| Crystal | Symmetry | Functional | Result |
|---|---|---|---|
| YTaON₂ | Pnma | r2SCAN shifted to the HSE06 gap | refractive index along the a axis at 589 nm 3.82; refractive index along the b axis at 589 nm 2.61; real part of the refractive index for E ∥ c at 589 nm 3.34 |
| CePu₂O₆ | P3̄m1 | r2SCAN shifted to the HSE06 gap | computed onset–gap separation (E_onset − E_gap) 0.39 eV; photon energy hν at the 10 per micron onset of direct absorption 2.65 eV; optical absorption coefficient for vertical transitions at a wavelength of 589 nm 0.00 per μm; ideal PCE at 0.5 μm absorber thickness (direct transitions only) 9.8 % |
| Nb₂NiAs | P2₁/m | DFT (r2SCAN) | average volume per atom 15.4 Å^3/atom |
| GaMo₃Se₃ | P6₃/m | DFT (r2SCAN) | formation energy from the elements -0.44 eV atom⁻¹ |
| MgAu₃Zn₄ | Immm | DFT (r2SCAN) | volume-normalized absorption cross section of a small nanosphere in water (400–700 nm) 12 μm²/μm³; volume-normalized absorption cross section of a small nanosphere in water (700–1350 nm) 1.9 μm²/μm³ |
| half-Heusler TaFeSb | - | DFT (r2SCAN) | slope of E_g versus pressure 1.8 meV/GPa; computed bandgap volume deformation potential α_V -0.35 eV; computed derivative of the smallest direct gap with respect to ln V -2.18 eV; bulk modulus 190 GPa |
| Zr₃SnN₂ | P6₃/mmc | DFT (r2SCAN) | electron occupation of the 2p subshell per nitrogen atom 4.1; occupied N 2p band centre relative to E_F -5.27 eV |
| CsTlCuCl₄ | P2₁/m | r2SCAN+rVV10 | Cu-projected spin moment magnitude from a calculation with spin-orbit coupling 0.57 μ_B |
| BaSr₂CaAg | P4/mmm | DFT (r2SCAN) | R at λ = 450 nm 45 %; R at λ = 550 nm 55 %; R at λ = 633 nm 56 %; R at λ = 650 nm 58 % |
| Rb₃CrNp₃Se₈ | R3̄m | r2SCAN+rVV10 | ⟨V_Bader⟩(Rb) 28.7 Å3; ⟨V_Bader⟩(Cr) 12.0 Å3; ⟨V_Bader⟩(Np) 21.4 Å3; ⟨V_Bader⟩(Se) 36.5 Å3 |
| Sr₆InGe₂ | Immm | DFT (r2SCAN) | Bader partial charge averaged over Sr sites 1.17 e; Bader partial charge averaged over In sites -2.30 e; Bader partial charge averaged over Ge sites -2.03 e |
| Sc₂ZrPt₃ | Cmmm | DFT (r2SCAN) | Bader partial charge averaged over Sc sites 1.68 e; Bader partial charge averaged over Zr sites 1.78 e; Bader partial charge averaged over Pt sites -1.71 e |
| Sc₄Hf₃ZrN₈ | R3̄m | DFT (r2SCAN) | wavelength of the reflectance dip 470 nm; reflectance at the local minimum of the reflection spectrum 1 % |
| Cs₆Ag₂O | P6₃mc | DFT (r2SCAN) | number of interstitial electrons per formula unit 0.03 |
| PbFe₂F₈ | I4̄2m | r2SCAN+U | formation energy from the elements -2.60 eV atom⁻¹ |
| La₃Rh₂Ga₉ | Immm | DFT (r2SCAN) | R at λ = 450 nm 55 %; R at λ = 550 nm 58 %; R at λ = 633 nm 54 %; R at λ = 650 nm 55 % |
| TaB2 | I41/amd | DFT (r2SCAN) | stiffness coefficient c11 546 GPa; stiffness coefficient c12 211 GPa; stiffness coefficient c13 182 GPa; stiffness coefficient c33 647 GPa; stiffness coefficient c44 213 GPa; stiffness coefficient c66 238 GPa |
| α-Li₃BO₃ | - | DFT (r2SCAN) | effective mass of electrons along the crystallographic a axis 0.53 m₀; electron effective mass along the b axis 0.86 m₀; out-of-plane (⊥ ab) electron effective mass m* 0.90 m₀ |
| Sc₁₂RuAl₃ | P4/mmm | DFT (r2SCAN) | average volume per atom 21.4 Å^3/atom |
| AgNpZrS₄ | Imma | DFT (r2SCAN) | shortest Zr–S bond length 2.56 Å; shortest Ag–S bond length 2.57 Å; shortest Np–S bond length 2.76 Å |
| SrMn₂O₄ | Pmmn | r2SCAN+U | Bader partial charge averaged over Sr sites 1.64 e; Bader partial charge averaged over Mn sites 1.77 e; Bader partial charge averaged over O sites -1.29 e |
| K₄GeSiSe₆ | P1 | r2SCAN+rVV10 | valence-band separation E_v1 − E_v2 0.02 eV |
| EuPd2Pt3 | P6/mmm | DFT (r2SCAN) | Eu-projected spin moment magnitude from a calculation with spin-orbit coupling 6.62 μ_B |
| Cs₄GeSe₄ | P4₂/nmc | r2SCAN+rVV10 | valence-band separation E_v1 − E_v2 0.00 eV |
| SmCoSi | P4/nmm | DFT (r2SCAN) | total magnetization excluding 4f moments 0.00 μB per formula unit |
| Sr₂MgSn₈ | P4/mmm | DFT (r2SCAN) | formation energy from the elements -0.24 eV atom⁻¹ |
| Hf2CuB2 | Cmmm | DFT (r2SCAN) | Hf-site V_zz -5.21 ×10²¹ V/m²; EFG asymmetry parameter η at the Hf site 0.10; Hf quadrupolar coupling constant C_Q (absolute value) 424 MHz; max. NQR freq. (Hf) 90.9 MHz; Cu-site V_zz -3.55 ×10²¹ V/m²; EFG asymmetry parameter η at the Cu site 0.19 |
| W3Ni3C | Fd-3m | DFT (r2SCAN) | computed E_gap with SO coupling 0.00 eV |
| Sc₅Rh₆Sn | Immm | DFT (r2SCAN) | formation energy from the elements -1.02 eV atom⁻¹ |
| Pb2ZnTeO6 | C2/m | DFT (r2SCAN) | n-type DOS effective mass 0.54 m₀; N_c at 300 K 1e+19 cm⁻³; energy difference between the first and second conduction bands 4.53 eV; hole mass 1.7 m₀; DOS effective mass m*_DOS (holes) 4.8 m₀; N_v at 300 K 2.7e+20 cm⁻³ |
| ScAg₂Au | I4̄m2 | DFT (r2SCAN) | average volume per atom 18.0 Å^3/atom |
| Sc₄AlC₂Sb | P6̄m2 | DFT (r2SCAN) | electron occupation of the 3d subshell per scandium atom 1.7; electron occupation of the 3p subshell per aluminum atom 2.3; occupied Al 3p band centre relative to E_F -1.66 eV; electron occupation of the 2p subshell per carbon atom 3.5; occupied C 2p band centre relative to E_F -2.14 eV; electron occupation of the 5s subshell per antimony atom 1.7 |